Calculated properties

[TM] hexagonal cobalt metal (Co) (space group P6/mmm, No. 191), (101̄1) slab, 9.8 Å thick film: work function φ = 4.98 eV; vs measured: Co (phase not stated): work function 5 eV (clean surface in vacuum)
[PBEsol] trigonal Ta₂CrC₃ (space group P3̄m1, No. 164), Hf_Cr, 1 in every 8 substituted (remark: doubtful: two programs disagree under PBEsol): substitution energy E_sub = -1.88 eV
[SevenNet-0 (machine-learned potential)] tetragonal potassium manganese trichloride (KMnCl₃) (space group I4/mcm, No. 140), neutral V_Mn, 30-atom cell, chemical potentials of the pure elements: formation energy = 1.27 eV
[r2SCAN] V3Cu (space group Cmmm), (010) surface, 9.7 Å film: work function φ = 4.47 eV
[PBEsol] tetragonal Ti₄Pd₅Zn (space group P4/mmm, No. 123): near-Fermi-level density of states (DOS, window half-width ≈ 0.4 eV) = 0.992 states/eV per atom
[HSE06] Cr3Si-type Ti₃Pt, Mo_Ti, 1 in every 24 substituted: near-Fermi-level density of states (DOS, window half-width ≈ 0.4 eV) = 0.800 states/eV per atom
[PBEsol] orthorhombic BeCdSe₂ (010) surface (space group Pmc2₁, No. 26), 20.9 Å thick film: E_surf = 0.42 J/m2
[HSE06] Mg2Au3Ag4 (space group C2/m): near-Fermi-level density of states (DOS, window half-width ≈ 0.4 eV) = 0.234 states/eV per atom
[r²SCAN+D4] hexagonal Mg₃AlB₈ (space group P6/mmm, No. 191), neutral B_Al, 48-atom cell, chemical potentials of the pure elements (remark: doubtful: it includes the strain energy of another functional's geometry): formation energy = 3.17 eV
[LAK] orthorhombic RuRhPtAl₃ (space group Amm2, No. 38): near-Fermi-level density of states (DOS, window half-width ≈ 0.4 eV) = 0.202 states/eV per atom
[PBEsol] cubic Rh₃Sn (111) surface (space group Pm3̄m, No. 221), 4.5 Å thick film: E_surf = 1.66 J/m2
[r2SCAN] monoclinic Ir₃Rh₃Co₁₀ (space group C2, No. 5): V/N = 12.4 Å³/atom
[r2SCAN] monoclinic InGaAl₄As₆ (space group Cm, No. 8): calculated largest energy gap near the Fermi level = 1.533 eV, calculated gap between the highest occupied and lowest unoccupied levels = 1.533 eV
[r2SCAN] orthorhombic Y₅InAl₂ (space group Fmmm, No. 69), neutral V_In, supercell size: 32 atoms: average nearest-neighbor outward relaxation at the defect site = 0.039 Å, maximum host-atom displacement Δr_max = 0.228 Å
[SevenNet-0 (machine-learned potential)] monoclinic Pd₃Te₂Se₂ (space group Cm, No. 8): V/N = 21.8 Å³/atom
[PET-OMAD-S (machine-learned potential)] BaMg6AgAu3 (space group Amm2): arithmetic mean of the Voigt and Reuss shear moduli = 22.41 GPa, polycrystalline Young's modulus (Hill) = 59.25 GPa, frequency of the highest optical mode at Γ in the computed cell = 263.0 cm-1, ΔE_mix vs. P6̄m2 BaMg₆Ag₄ and P6̄m2 BaMg₆Au₄ = -6.286 meV/atom, Voigt-Reuss-Hill Poisson ratio ν_VRH = 0.322, longitudinal wave velocity of the polycrystalline aggregate = 3.518 km s⁻¹